Simulation summary

formula  case  theory  remark  result
a free-standing (001) film of 6 cation layers cut from polar orthorhombic (Pca21) Hf0.5Zr0.5O2  polar axis c, Hf and Zr in alternate planes, at +1.5% biaxial strain, bare, faces named by its polarization as cut  r²SCAN+rVV10  not checked against measurements; the film left that phase as it relaxed, and what it became depends on the search  ⟨d_M–O⟩ for μ_2-O at the positive polar surface 1.97 Å; average Bader charge on O atoms bonded to 2 cations at the positively polarized surface -1.21 e; ⟨d_M–O⟩ for μ_4-O at the positive polar surface 2.24 Å; average Bader charge on O atoms bonded to 4 cations at the positively polarized surface -1.38 e
a free-standing (112) film of 10 cation layers cut from anatase (I41/amd) TiO2  bare  r²SCAN+rVV10  not checked against measurements  average surface M–O_2c bond length 1.84 Å; mean Bader charge of 2-coordinate oxygen at the surface -1.08 e; average surface M–O_3c bond length 1.95 Å; mean Bader charge of 3-coordinate oxygen at the surface -1.14 e
Pca2_1 ZrO2 (010) slab in vacuum (4 cation layers)  polar along c, both faces bare  r²SCAN+rVV10  not checked against measurements  average surface M–O_2c bond length 1.99 Å; mean Bader charge of 2-coordinate oxygen at the surface -1.23 e; average surface M–O_4c bond length 2.23 Å; mean Bader charge of 4-coordinate oxygen at the surface -1.37 e
suspended 5-cation-layer-thick membrane cut parallel to the (011) plane of polar orthorhombic HfO2 (Pmn2_1)  indexed on a 3.4 × 5.1 × 3.8 Å cell, in-plane lattice relaxed, with areas as cut, bare, faces named by its polarization as cut  r²SCAN+rVV10  not checked against measurements; the film left that phase as it relaxed, and what it became depends on the search  ⟨d_M–O⟩ for μ_2-O at the positive polar surface 1.97 Å; average Bader charge on O atoms bonded to 2 cations at the positively polarized surface -1.21 e; ⟨d_M–O⟩ for μ_3-O at the positive polar surface 2.12 Å; average Bader charge on O atoms bonded to 3 cations at the positively polarized surface -1.32 e; ⟨d_M–O⟩ for μ_4-O at the positive polar surface 2.17 Å; average Bader charge on O atoms bonded to 4 cations at the positively polarized surface -1.35 e
β-Ga2O3(001) slab in vacuum (4 cation layers, bulk space group C2/m)  indices in the a, b, c = 12.2, 3.0, 5.8 Å setting, adsorbate-free  r²SCAN+rVV10  not checked against measurements; it may have no barrier to the lower form; only metastable  average M–O_2c bond length at the lower-vacuum-level surface 1.81 Å; Bader charge averaged over O sites bound to 2 cations on the face of lower vacuum level -1.22 e; average M–O_3c bond length at the lower-vacuum-level surface 1.95 Å; Bader charge averaged over O sites bound to 3 cations on the face of lower vacuum level -1.22 e